cubic PrAu2In (Fm-3m, #225) by LDA+U (remark: doubtful: the cells may be in different spin or electronic states, so their differences needn't come from the stated change) → net spin moment 0.54 μB/atom
SrCrMn2F8 (Cmmm), (100) surface, 10.5 Å film by HSE06 (remark: not the ground state) → net spin moment 1.17 μB/atom
tetragonal Zr2Ti2CrN5(110) (I4mm, #107), 6.6-Å-thick slab by PBEsol (remark: not the ground state) → net spin moment 0.27 μB/atom
Fe2Pt2Ni5, (100) film, ca. 12 Å thick, in the ordered crystal's own setting, outermost Ni sites occupied by Pd by BEEF-vdW → net spin moment 0.97 μB/atom